Q: What does DFT-r2SCAN give for O7V2Zn2 in P21/c, #14 (temperature: 300, grain: 50)?
A: The largest eigenvalue of κ_lat (r2SCAN, phonon BTE, T = 300 K) is 3.51 W/m·K, the isotope-pure κ_ph at T = 300 K, averaged over directions (BTE, r2SCAN) is 3.16 W/m·K, the four-phonon contribution to the total scattering rate of heat-carrying phonons at 300 K (BTE, r2SCAN) is 6.1 %, the Λ_50 at 300 K (phonon BTE, r2SCAN) is 30.2 nm, the r2SCAN-BTE κ_l ∥ a at 300 K is 2.97 W/m·K and the lattice contribution to the thermal conductivity along b at 300 K (Boltzmann transport, r2SCAN meta-GGA) is 3.51 W/m·K.

Q: What does DFT-r2SCAN give for CaPb2RuO6 in P21/c?
A: The density is 7.93 g/cm^3, the signed distance to the hull of all other phases (positive above) is 31 meV/atom, the cohesive energy per atom is 4.71 eV/atom and the density of states at the Fermi energy is 0.18 per eV per atom.

Task: estimate the DFT-r2SCAN result for the Ag4Ga2Na (1 1 0) surface in I4/mmm, #139.
Answer: surface energy γ 0.7 J/m²

Q: What does DFT-r2SCAN give for C2Ho2Te in C2/m, #12?
A: The mean atomic volume is 19 Å³ per atom.

Q: What does DFT-r2SCAN give for the (100) surface of MgMnFe in Amm2?
A: The surface energy γ is 1.6 J/m².

Q: What does DFT-r2SCAN give for the (112) surface of Y2Ni4AlSi3 in P-4m2 (no spin)?
A: The surface energy γ is 1.7 J/m².

Task: estimate the DFT-r2SCAN result for IrSnZr in P-62m, #189.
Answer: B_0 172 GPa

Task: estimate the HSE06 with spin-orbit coupling result for K2Mg3S4 in P2/c, #13.
Answer: DOS effective mass of electrons in the n region 0.32 m₀ and theoretical offset of the lowest direct gap above the band gap 0.13 eV